DFT results

## HfSiS (space group P4/nmm)
r2SCAN+rVV10 results
elongation of the equilibrium shape: 1
flatness of the equilibrium shape: 2.54
share of the equilibrium shape on its main form of face: 53 %
mean surface energy of the equilibrium shape: 1.106 J/m²
formation energy of a 5 nm particle: -1.131 eV per atom
sphericity of the equilibrium shape: 0.80